DFT results

At the r2SCAN level, pyrite-type PdN₂ shows a lightness in the CIE L*a*b* color space of 77, a redness (a*) of 10, a CIELAB b* (+ yellow, − blue) of 1 and a C*ab of 10.

At the r2SCAN level, Pt₉PdTi₂ (space group P4/mmm, #123) shows a lightness in the CIE L*a*b* color space of 85, a redness (a*) of 0.00, a CIELAB b* (+ yellow, − blue) of 0.00 and a C*ab of 0.00.

According to r2SCAN, Sc6IrCu5 (space group Cmmm) has a lightness in the CIE L*a*b* color space of 70, a redness (a*) of 6, a CIELAB b* (+ yellow, − blue) of 13 and a C*ab of 14.

According to r2SCAN, ZnNi₄Nb (space group F4̄3m, #216) has a lightness in the CIE L*a*b* color space of 80, a redness (a*) of -2, a CIELAB b* (+ yellow, − blue) of -4 and a C*ab of 4.

At the r2SCAN level, Ga₃Cu₂Ca (space group P6/mmm, #191) shows a lightness in the CIE L*a*b* color space of 81, a redness (a*) of 9, a CIELAB b* (+ yellow, − blue) of 4 and a C*ab of 10.

At the r2SCAN level, Ru₂Nb₂La (space group I4/mmm, #139) shows a lightness in the CIE L*a*b* color space of 78, a redness (a*) of 1, a CIELAB b* (+ yellow, − blue) of 1 and a C*ab of 1.

According to r2SCAN+rVV10, RhOsTh₄Te₂ (space group P2/m, #10) has a lightness in the CIE L*a*b* color space of 70, a redness (a*) of 3, a CIELAB b* (+ yellow, − blue) of -5 and a C*ab of 6.

At the r2SCAN level, Ru₃Sc₃SiP₂ (space group P6̄2m, #189) shows a lightness in the CIE L*a*b* color space of 74, a redness (a*) of 4, a CIELAB b* (+ yellow, − blue) of 0.00 and a C*ab of 4.